DFT results

HSE06@PBE run on Si2GeO6 in C222, +2.4% uniaxial deformation along [100] finished: computed smallest direct gap = 6.643 eV
HSE03 run on Ba3ZrTi2O9 in P4/mmm, biaxially strained by +3% in the (100) plane finished: computed smallest direct gap = 3.078 eV